Calculated properties

formula; system; method; remark; result
Si vacancy near the interface of SiO2 on the polar faces of 4H-SiC (model 4); interface 2: SiO2 on C-face 4H-SiC(000-1), depth in SiC: 3.8 Å, nearest neighbors of site: 4 C; HISS; "one site in one model; one charge is only metastable; the same calculation in HSE06 missed its lab check"; ε(-3/-4) − E_VBM, 4H-SiC 3.72 eV
V_O centre in the near-interface region of the Al2O3/4H-SiC(0001) system; 2.2 Å deep in a-Al2O3 on C-face 4H-SiC (000-1), interface 2, 3 Al neighbours; TASK; "one site in one model; includes a wider rearrangement of the stack; not converged with the cell's size; a lower structure may be missing; the same calculation in HSE06 missed its lab check"; ε(+2/0) − E_VBM, 4H-SiC 1.49 eV